FeZrF6 in Fm-3m, O substituting for F, 16.7% O by OFR2 => N(E) within ~0.4 eV of E_F 0.034 states/eV per atom, spin polarisation of the electronic states near the Fermi level -34.40 %, total magnetic moment per cell 5 Bohr magnetons, max. atomic spin moment m_s 4.103 Bohr magnetons
Al5Cu2RuAgNi in No. 8 by PET-OMat-S (machine-learned potential) => cell volume per atom 14.7 Å³/atom
InBaP in No. 62 by rMS-RPBEl (remark: doubtful: it includes the strain energy of another functional's geometry) => ΔH_f -0.80 eV per atom
GaIn3ScN5(11-20) slab in No. 160, thickness t = 3.4 Å by AM05 => EA 3.00 eV
Cu2O3 in No. 65, Zn_Cu defect (site 2 of 3), 1 out of 12 by r2SCAN => N(E) within ~0.4 eV of E_F 0.403 states/eV per atom, spin polarisation of the electronic states near the Fermi level -15.80 %, total magnetic moment per cell 6.718 Bohr magnetons, max. atomic spin moment m_s 0.648 Bohr magnetons
Al5Ru6P(001) slab in No. 71, thickness t = 12.5 Å by HSE06 => N(E) within ~0.2 eV of E_F 0.491 states/eV per atom
Zn2YGe2(001) slab in No. 63, thickness t = 7.9 Å by PET-MAD-S 1.6 (machine-learned potential) => surface energy per unit area 1.06 J/m2
ScNaAs2O7 in No. 5, V_O^0 defect (site 1 of 4), pure-element reservoirs, 33-atom supercell by r2SCAN => defect formation energy 3.00 eV